{"compound": "amorphous SiO2 with 4.1 OH/nm²", "system": "reaction [C11H19O2]* + RuO4 → [C11H19O2]O2RuO2* at a full inhibitor layer of 2,2,6,6-tetramethyl-3,5-heptanedione (enol) (bound by Hthd + OH* → C11H19O2* + H2O; 1.4 per nm²), 1.45 nm² cell", "method": "r²SCAN+rVV10", "remark": "one patch of a glass that a learned potential made; the reference layer relaxed to a lower form; the slab has a lower form", "reacting C-O distance at the transition state (shorter of two) [Å]": 2.06, "reacting C-O distance at the transition state (longer of two) [Å]": 2.09}